| Compound | Symmetry | Functional | G<sub>Hill</sub> [GPa] | Young's modulus E in the Hill approximation [GPa] | Polycrystalline Poisson's ratio ν (Hill average) | Isotropic aggregate V<sub>P</sub> [km s⁻¹] | Polycrystalline shear wave velocity [km s⁻¹] | Debye temperature Θ<sub>D</sub> from the average sound velocity [K] |
|---|---|---|---|---|---|---|---|---|
| Zn<sub>4</sub>Cd<sub>2</sub>S<sub>2</sub>TeSe<sub>3</sub> | C2 | SevenNet-l3i5+D3(BJ) (machine-learned potential) | 16.30 | 44.75 | 0.373 | 3.937 | 1.771 | 205.1 |